Simulation summary

At the r²SCAN+rVV10 with HSE06 band edges level, the BaTiO3(100) (P4mm)/MgSe2(100) (Pa-3) interface shows a valence offset (film less substrate) of -2.01 eV and a conduction offset (film less substrate) of -1.39 eV.